When orthorhombic Zn-Al compound Zn₂Al [Cmmm, No. 65] (keeping the Ag₂Al lattice) is calculated with r²SCAN+D3(BJ)-ATM, the DOS near E_F (about ±0.2 eV) is 0.314 states/eV per atom.

When cubic Ru-Rh-In compound RuRh₂In [Fm3̄m, No. 225] is calculated with GGA-PBEsol, the DOS near E_F (about ±0.2 eV) is 1.502 states/eV per atom, the average Fermi velocity is 1.698 10⁵ m/s, the spin polarization P close to the Fermi level is -50.37 % and the maximum atom-resolved spin moment is 1.626 Bohr magnetons.